Calculated properties

Calculations on substitutional Cu on the Pd site (CuPd) in IPdTe (space group P42/mmc, tetragonal) (sublattice concentration 1/8) with OFR2 yield an average DOS within approximately ±0.4 eV of the Fermi level of 0.475 states/eV per atom. Calculations on Y2GaTe (space group C2/c) with DFT (LDA) yield an average DOS within approximately ±0.4 eV of the Fermi level of 0.604 states/eV per atom. With DFT-r2SCAN, we obtain for a neutral Zn-on-Sc antisite in ScZrZn2 (space group Fm-3m) (32-atom cell) an average DOS within approximately ±0.4 eV of the Fermi level of 0.707 states/eV per atom. Calculations on MoNbTa4 (space group Amm2, orthorhombic) with DFT-r2SCAN yield an average DOS within approximately ±0.4 eV of the Fermi level of 1.127 states/eV per atom and an E_mix (ref. Nb5Mo and Ta5Mo, both Cmmm) of -8.027 meV atom⁻¹. Calculations on substitutional Sn on the vanadium site (Sn_{V}) in N5V2W3 (space group P-6m2, hexagonal) (sublattice concentration 1/8) with r²SCAN+D3(BJ) (remark: doubtful: the cells may differ in a second way, such as a distortion that only some of them made, so their differences needn't come from the stated change) yield an average DOS within approximately ±0.4 eV of the Fermi level of 0.383 states/eV per atom. Calculations on a neutral native Se interstitial (Se_{i}) in Hf3Se6Te2Zr (space group P2/m, monoclinic) (24-atom supercell) with r²SCAN+D3(BJ) yield an average DOS within approximately ±0.4 eV of the Fermi level of 0.087 states/eV per atom. Calculations on a neutral N interstitial in Ba3SrAu4 (space group Im-3m) (32-atom cell) with DFT-HSE06 yield an average DOS within approximately ±0.4 eV of the Fermi level of 0.572 states/eV per atom. Calculations on Al16Ga2Ir3Rh15 (space group C2/m, monoclinic) (pair in the close arrangement) with DFT-HSE06 yield an average DOS within approximately ±0.4 eV of the Fermi level of 0.232 states/eV per atom. With DFT-r2SCAN, we obtain for Ti3Ir2NiInAl2 (space group Amm2) an average DOS within approximately ±0.4 eV of the Fermi level of 0.359 states/eV per atom. With DFT-PBEsol, we obtain for substitutional Cr on the Ge site (CrGe) in GeNiPd (space group P4/nmm, tetragonal) (sublattice concentration 1/8) an average DOS within approximately ±0.4 eV of the Fermi level of 0.405 states/eV per atom, a spin polarisation in the vicinity of the Fermi level of 48.25 %, a total magnetic moment per cell of 3.245 μB and a maximum local spin moment of 2.773 μB. Calculations on substitutional Al on the Mg site (AlMg) in D019 Mg3Y (space group P63/mmc, hexagonal) (sublattice concentration 1/18) with PBEsol+SOC yield an average DOS within approximately ±0.4 eV of the Fermi level of 0.731 states/eV per atom. With DFT-HSE06, we obtain for HfNbO8Ti2 (space group C222, orthorhombic) an average DOS within approximately ±0.4 eV of the Fermi level of 0.137 states/eV per atom, a spin polarisation in the vicinity of the Fermi level of 72.05 % and a maximum local spin moment of 0.378 μB. With BLYP, we obtain for substitutional Pt on the Al site (Pt_{Al}) (site 1 of 2) in D022 vanadium trialuminide (sublattice concentration 1/27) an average DOS within approximately ±0.4 eV of the Fermi level of 0.467 states/eV per atom. Calculations on neutral C at an interstitial site (C_{i}) in MnNi2Pd (space group P4/mmm, tetragonal) (32-atom supercell) with DFT-r2SCAN yield an average DOS within approximately ±0.4 eV of the Fermi level of 0.579 states/eV per atom, a spin polarisation in the vicinity of the Fermi level of -37.79 %, a total magnetic moment per cell of 42.35 μB and a maximum local spin moment of 3.887 μB. Calculations on Hg substituting for Al in TiNb2Ru4Al (space group R-3m) (1 in 4) with r²SCAN+rVV10 yield an average DOS within approximately ±0.4 eV of the Fermi level of 0.538 states/eV per atom. With HISS, we obtain for neutral Pd on the Au site (PdAu) in AuPd4 (space group Immm, orthorhombic) (35-atom supercell) an average DOS within approximately ±0.4 eV of the Fermi level of 1.037 states/eV per atom.